Simulation summary

We ran PBE+D3(BJ) on the (100) surface of Li2Sr2CTe [Pmn2_1] (4.1 Å film) (remark: doubtful: it includes the strain energy of another functional's geometry) and found that its surface formation energy is 0.60 J m-2.

When In6Ga4P6SbAs3 [Pm] is calculated with PET-MAD-S 1.6 (machine-learned potential), the formation energy from the elements is -0.36 eV per atom.

When Sr2ZrTiO6 [I4/m] is calculated with DFT-r2SCAN, the computed VBM–CBM gap is 3.11 eV.

When an antimony substitutional on magnesium (Sb_{Mg}) (next to 3 S and 1 Se) in Mg2SSe [R3m] (1 in 14) is calculated with LAK, the net spin magnetisation per cell is 1 μ_B and the maximum site-projected spin moment is 0.289 μ_B.